[DFT (r2SCAN)] Y2CoNiZn (Imm2): Zn quadrupolar coupling magnitude = 20.9 MHz, maximum zinc nuclear quadrupole resonance (NQR) frequency = 5.78 MHz